Computed values

compound & space group & functional & remark & result \\
\hline
Mo4BS8Cl3 & P-6 & r²SCAN+rVV10 & - & energy of formation -1.0 eV per atom \\
C$_8$Ta$_7$Ti$_5$ (10$\bar{1}$4) surface & R3m & r2SCAN & - & surface energy 2.6 J/m² \\
AgLa$_3$ (211) surface & Pm$\bar{3}$m & r²SCAN+rVV10 & perhaps lowered by a distortion & surface energy 0.8 J/m² \\
Cs$_2$O$_4$RbTa & R$\bar{3}$ & PBE0 & - & net moment 0.0 μB per atom \\
hexagonal GeSb$_4$Te$_7$ & - & HSE06 & - & calculated least direct gap 0.54 eV \\
HfN$_4$Sc$_3$ & Pm$\bar{3}$m & G0W0 from r²SCAN & a lower bound & lifetime of holes at 2 eV by G0W0 32.9 fs; inelastic mean free path of holes at 2 eV by G0W0 14.9 nm \\
rhombohedral FOY & - & DD-RSH-CAM with spin-orbit coupling & - & calculated excess of the least direct gap over the band gap by DD-RSH-CAM 0.00 eV \\
InLa$_4$O$_3$ (10$\bar{1}$6) surface & P6$_3$/mmc & r2SCAN & - & surface energy 0.9 J/m² \\